rhombohedral Ca2AuO2I (space group R-3m); DFT (PBEsol); effective mass of electrons 0.54 m0
rhombohedral NaLiSn2F6 (space group R3); hybrid DFT (HSE06); effective mass of electrons 0.66 m0